Simulation summary

[HSE06] yttrium pyrogermanate (Y2Ge2O7) [#12], under biaxial strain of +1% in the (001) plane: theoretical direct gap Eg,dir = 5.864 eV, strain energy = 1.612 meV/atom, mean biaxial stress (tension positive) = 1.822 GPa
[LDA] HfZrTiS6 [#156], ε = +1.5% along [11-20], all other strain components zero (remark: doubtful: the cells may differ in a second way, such as a distortion that only some of them made, so their differences needn't come from the stated change): theoretical direct gap Eg,dir = 0.314 eV
[TASK] ScGaAlN3 [#44], (001)-plane biaxial strain: -3%, cell clamped out of plane: theoretical direct gap Eg,dir = 2.735 eV
[HSE06] ordered Cd0.2Hg0.6Zn0.2S [#160]: theoretical direct gap Eg,dir = 0.919 eV
[HSE06+D3(BJ)] SbN9 [#148], under an applied pressure of 2 GPa: theoretical direct gap Eg,dir = 3.553 eV
[r²SCAN] ordered Cd0.5Mg0.5S0.5Se0.5 [#160], under biaxial strain of -0.75% in the (0001) plane: theoretical direct gap Eg,dir = 1.713 eV
[evGW0@r2SCAN] BeZnGe2Sb3P [P1], on the lattice of BeZnSi2Sb3P: theoretical direct gap Eg,dir = 1.030 eV
[HSE06] ZrTi2Pd3Si3 [P3m1]: theoretical direct gap Eg,dir = 1.688 eV
[WC] ordered CaIn1.5Ga0.5Te4 [#6]: theoretical direct gap Eg,dir = 1.016 eV
[HSE06+D3(BJ)] I8BrCl3 [#1], under biaxial strain of -0.75% in the (100) plane: theoretical direct gap Eg,dir = 2.404 eV, strain energy = 0.248 meV/atom, mean biaxial stress (tension positive) = -0.140 GPa
[HSE06] SiSnO4 [Cmmm]: theoretical direct gap Eg,dir = 4.251 eV
[HSE06] K2GeH6 [#225]: theoretical direct gap Eg,dir = 2.399 eV